Be2Zn2Te3Se (No. 6); PET-MAD-S 1.6+D3(BJ) (machine-learned potential); K0 56 GPa
Ir2Co (C2/m); r2SCAN; DOS within ~0.2 eV of EF 0.961 states/eV per atom; electron spin polarization in an energy window around EF -1.64 %; maximum site-projected spin moment 2.046 Bohr magnetons
TlHfSe2Cl (P21/m), As substituting for Se (3-fold site), 1 in 16; r2SCAN; unit cell dimension a 8.667 Å; unit-cell parameter b 3.856 Å; c-axis length 8.950 Å; average nearest-neighbor distance at the 3-coordinate dopant site 2.694 Å; per-atom volume change ΔV/V0 -0.473 %
BiSb3Te6, (010) film, about 8 Å thick (on the ordered crystal's own axes), with Se for the outermost Te; PBEsol; computed electronic band gap 0.56 eV
ScNbGe, (001) film, about 7 Å thick (on the ordered crystal's own axes); HSE06; work function φ 2.32 eV
ordered Zr0.5Ti0.5As (No. 186); r2SCAN; formation enthalpy -1.20 eV atom⁻¹
Sc3ZrGa12 (No. 123), scandium-site cadmium (site 2 of 2), 1 in 6; r2SCAN; substitution energy E_sub 3.13 eV
ordered InAs0.875Sb0.125 (No. 146), neutral arsenic-on-indium antisite defect (site 1 of 4), 32-atom cell; HISS; computed maximum gap around the Fermi energy 0.557 eV; computed E_gap (HOMO-LUMO) 0.557 eV
HfNb2Si2 (P4/mbm), (100) surface, 13.6 Å film; PBEsol; DOS within ~0.2 eV of EF 0.635 states/eV per atom
TiS2 (No. 186), sheet, 3 layers; HSE06+D3; cleavage energy Ecl 0.29 J m⁻²
FrSbO3 (No. 2), neutral antimony vacancy, 30-atom cell, from the pure elements; HSE06; ΔEf 13.21 eV
Nb3In (No. 123); r2SCAN; unit cell dimension a 3.435 Å; c-axis length 6.391 Å